Crystal  Space group  Functional  Cell volume per atom [Å³ per atom]
HfTaSe  No. 129  rVV10  20.8
YRu2CP  No. 63  r2SCAN+rVV10  14.4